Simulation summary

| Formula | Space group | experiment | Method | Remark | Formation energy [eV per atom] |
|---|---|---|---|---|---|
| tetragonal Sc$_2$NiTl | P4/mmm, No. 123 | - | MACE-MPA-0 (machine-learned potential) | - | -0.38 |
| tetragonal MgBeZn$_2$O$_4$ | I$\bar{4}$2m, No. 121 | - | PBEsol | - | -2.07 |
| tetragonal InB$_4$N$_5$ | I$\bar{4}$m2, No. 119 | - | HSE06 | - | -0.61 |
| Cu2ZnGeS2Se2 | Fmm2 | - | HSE06 | - | -0.53 |
| trigonal Sc$_4$Ga$_2$CN | P$\bar{3}$m1, No. 164 | - | HSE06 | doubtful: it includes the strain energy of another functional's geometry | -0.99 |
| La2Ti2O7 | C2/m | - | MACE-MPA-0+D3(BJ) (machine-learned potential) | - | -3.48 |
| tetragonal Sc$_3$Zn$_2$Cd | P4/mmm, No. 123 | - | PBEsol | - | -0.37 |
| rhombohedral HfTi$_2$C$_2$ | R$\bar{3}$m, No. 166 | - | RPA@r2SCAN | - | -0.78 |
| tetragonal Ag$_2$ZnSiO$_4$ | I$\bar{4}$2m, No. 121 | - | PBEsol | - | -1.41 |
| HfZr3P2 | I4mm | - | TM | doubtful: it includes the strain energy of another functional's geometry | -1.05 |
| tetragonal Ti$_4$MoCu$_3$ | P4/mmm, No. 123 | - | HSE06 | doubtful: it includes the strain energy of another functional's geometry | -0.06 |
| Zn2SnSiO6 | R3 | - | r²SCAN | - | -2.01 |
| alpha-ZrSi | - | formation enthalpy = -37 kcal/mol (FeB type, 298 K) | PBEsol | - | -1.03 |
| cubic TiIrBi | F$\bar{4}$3m, No. 216 | - | PET-OMAD-S (machine-learned potential) | - | -0.42 |
| Cr3Si-type Nb$_3$Pt | - | - | SCAN | doubtful: it includes the strain energy of another functional's geometry | -0.59 |
| orthorhombic Re$_2$FeSn$_3$ | Cmmm, No. 65 | - | HSE06 | doubtful | 0.20 |
| HfZr2Se3S3 | P1 | - | HSE06+D3(BJ) | - | -1.70 |
| A15 V$_3$Ir | - | - | PBEsol | - | -0.50 |
| BaSrZr2O6 | Imm2 | - | LDA | - | -3.71 |
| AgAu | P4/nmm | Ag0.5Au0.5 (alloy, Fm-3m): formation enthalpy = -0.95 kcal/mol, or -0.0412 eV/atom (solid solution) | r2SCAN-L | - | -0.04 |
| HgCd3S2Te2 | P3m1 | - | r²SCAN | - | -0.53 |
| Ta5Pt | Cmmm | - | WC | - | -0.24 |
| orthorhombic MgCdZn$_2$Se$_4$ | Pmm2, No. 25 | - | LDA | doubtful: it includes the strain energy of another functional's geometry | -0.75 |
| tetragonal BaAg$_2$Sn$_2$ | I4/mmm, No. 139 | - | r2SCAN-L | - | -0.41 |
| tetragonal Fe$_3$CoS$_4$ | I$\bar{4}$2m, No. 121 | - | GAM | doubtful: it includes the strain energy of another functional's geometry | -0.05 |
| tetragonal MgAuPd$_2$ | P4/mmm, No. 123 | - | rVV10 | - | -0.53 |
| triclinic CaMg$_2$Al$_2$Se$_6$ | P1, No. 1 | - | r²SCAN | - | -1.33 |
| orthorhombic HgZn$_4$S$_4$Se | Imm2, No. 44 | - | optPBE-vdW | - | -0.72 |
| orthorhombic In$_3$B$_2$As$_5$ | Imm2, No. 44 | - | r²SCAN | - | -0.05 |
| hexagonal W$_4$MoC$_5$ | P$\bar{6}$m2, No. 187 | - | HSE06 | doubtful: it includes the strain energy of another functional's geometry | -0.21 |
| tetragonal V$_2$NiCu | P4/mmm, No. 123 | - | HSE06 | - | 0.04 |
| rhombohedral SnBi$_2$Te$_4$ | R$\bar{3}$m, No. 166 | formation enthalpy = -170.5 kJ/mol (298 K, EMF) | PET-OMat-S (machine-learned potential) | doubtful: it includes the strain energy of another functional's geometry | -0.25 |